ZrCu2SiGe (space group Cmcm)
functional: MACE-MPA-0 (machine-learned potential)
bulk modulus: 139 GPa

Sn2Si8GeC (space group Cm)
functional: DFT (PBEsol)
bulk modulus: 87 GPa

Zr₂VSe₃S₃ (space group P1)
functional: rVV10
bulk modulus: 37 GPa

Sc2HfZn (space group P4/mmm)
functional: PET-MAD-S 1.6 (machine-learned potential)
bulk modulus: 69 GPa

TaNbWMo (space group F-43m)
functional: DFT (PBEsol)
bulk modulus: 248 GPa

Ag₂RbKCs₂P₂ (space group Pm)
functional: DFT (PBEsol)
bulk modulus: 21 GPa

Ga₄NP₂Sb (space group R3m)
functional: SevenNet-l3i5 (machine-learned potential)
bulk modulus: 69 GPa

Ag₃Ru₃MoTa (space group P6̄m2)
functional: PET-OMAD-S (machine-learned potential)
bulk modulus: 245 GPa

Cs2PdBr3Cl (space group Amm2)
functional: PET-MAD-S 1.6+D3(BJ) (machine-learned potential)
bulk modulus: 12 GPa

Zn₅HgS₆ (space group C222)
functional: DFT (PBEsol)
bulk modulus: 75 GPa

AgCd2InS4 (space group I-42m)
functional: PET-MAD-S 1.6 (machine-learned potential)
bulk modulus: 57 GPa

Ga₄PAsSb₂ (space group Pmm2)
functional: DFT-LDA
bulk modulus: 67 GPa

TiNa₂TeO₆ (space group Fm3̄m)
functional: DFT (PBEsol)
bulk modulus: 173 GPa

CaMg3P2N6 (space group P1)
functional: PET-OMat-S (machine-learned potential)
bulk modulus: 139 GPa

CoRuZrP₂ (space group I4̄m2)
functional: DFT (PBEsol)
bulk modulus: 225 GPa

TiCuAl2 (space group P4/mmm)
functional: r2SCAN meta-GGA
bulk modulus: 126 GPa

ZnMgPd₄Ca₄ (space group C2/m)
functional: PET-OMat-S (machine-learned potential)
bulk modulus: 55 GPa

GaTi₃C (space group Pm3̄m)
functional: DFT (PBEsol)
bulk modulus: 166 GPa

PdKCsGe₂ (space group P6̄m2)
functional: DFT (PBEsol)
bulk modulus: 19 GPa

AuSc₂O₂ (space group I4/mmm)
functional: DFT (PBEsol)
bulk modulus: 114 GPa

SrLiSb (space group P4/nmm)
functional: HISS+SOC
bulk modulus: 36 GPa

AgAuY (space group Cmcm)
functional: DFT (PBEsol)
bulk modulus: 102 GPa

IrSr₂Ge (space group Amm2)
functional: DFT (PBEsol)
bulk modulus: 46 GPa

AgSbS₃ (space group Cmcm)
functional: DFT (PBEsol)
bulk modulus: 62 GPa

FeVY₂O₂Se₄ (space group C2/m)
functional: SevenNet-0 (machine-learned potential)
bulk modulus: 93 GPa

CoFe₃Nb₂ (space group R3̄m)
functional: r2SCAN meta-GGA
remark: doubtful
bulk modulus: 176 GPa

Mo₄W₃Ta (space group Pmmm)
functional: DFT (PBEsol)
bulk modulus: 289 GPa

Na2CdZn3AlGaO8 (space group P1)
functional: DFT (PBEsol)
bulk modulus: 109 GPa

CoNbVO6 (space group P1)
functional: SevenNet-l3i5 (machine-learned potential)
bulk modulus: 84 GPa

PbSnBa₂O₆ (space group R3)
functional: DFT (PBEsol)
bulk modulus: 94 GPa

Cu₂IrHf (space group P4/mmm)
functional: PET-OMAD-S (machine-learned potential)
bulk modulus: 181 GPa

LaYSc2Sb2 (space group Imma)
functional: HSE06 hybrid DFT
bulk modulus: 71 GPa